According to PBEsol, the tetragonal MnV₂Ti₂ (110) surface in I4/mmm (6.4 Å slab) has a net magnetic moment of 0.21 μB/atom.

According to OFR2, cubic AgMoFr₂Br₆ in Fm3̄m has a largest spin moment on one atom of 2.468 μB.

At the WC level, Cl substituting for O (5-fold site) in Rb2Sb2Al2O7 in P-3m1 (1 in 14) (remark: doubtful: it includes the strain energy of another functional's geometry) shows a substitution energy of 2.44 eV.

According to HSE06, a film, in (100) orientation, of Al₂Ga₂Mn₃ (about 8 Å thick, orientation given in the ordered crystal's axes, with thallium in place of the outermost aluminum) has a net magnetic moment of 1.48 μB/atom.

At the TASK level, monoclinic Mg₃SSe₂ in Cc (remark: doubtful) shows a mean electron effective mass of 0.41 m_e.

At the r2SCAN+rVV10 level, a sheet of PtTe2 in P63mc (1 layer) (remark: doubtful: it includes the strain energy of another functional's geometry) shows a formation energy of -0.32 eV/atom.

According to PBEsol, the hexagonal Ti₆BP₂ (101̄0) surface in P6̄2m (16.9 Å slab) has a work function of 3.89 eV.

According to r2SCAN+D3(BJ), a two-dimensional crystal of monoclinic SnHfSSe₃ in Pm (N = 3 layers) has an ionization energy of 6.22 eV.

At the PBEsol level, a neutral Pt-on-Fe antisite (next to 12 Fe and 2 Pt) in Fe8Pt in I4/mmm (27-atom cell, Fe-rich) shows a formation energy of 0.27 eV.

According to r2SCAN+D3(BJ), the tetragonal CdCN₂ (110) surface in I4̄2d (13.8 Å slab) has an electron affinity of 3.66 eV.

At the PBEsol level, iodine incorporated on the tellurium sublattice in monoclinic Pb₄SSe₂Te in P2/m (on 1 of 4 sublattice sites) shows a substitution energy of -0.02 eV.

At the HSE06+D3(BJ) level, monoclinic Hf₃ScTe₈ in C2/m (remark: doubtful: it includes the strain energy of another functional's geometry) shows a formation energy of -0.97 eV/atom.

At the PBEsol level, a neutral indium antisite on the platinum site (next to 6 Ce and 3 In) in hexagonal InPtCe in P6̄2m (27-atom supercell) (remark: doubtful: the average over energy may be far from the value at the Fermi level itself, and can even change the other way) shows a density of states within about 0.4 eV of the Fermi level of 3.497 states/eV per atom and a spin polarisation near the Fermi level of 18.79 %.

At the PBEsol level, yttrium incorporated on the hafnium sublattice in rhombohedral Hf₂CSn in R3̄m (on 1 of 14 sublattice sites) shows a density of states within about 0.4 eV of the Fermi level of 0.421 states/eV per atom.

At the HSE06 level, a neutral indium-site vacancy (next to 3 P and 1 Sb) in trigonal Ga₄In₂P₃Sb₃ in P3m1 (48-atom supercell) (remark: doubtful: the moment doesn't fit the electron count, so bands are partly filled on this k-mesh) shows a calculated gap between filled and empty levels of 0.000 eV, a net spin moment of the cell of 1.5 μB and a largest spin moment on one atom of 0.222 μB.

According to r2SCAN+SOC, the (11-20) surface of TaNb3C2N2 in P-6m2 (6.0 Å film) has a work function of 4.02 eV.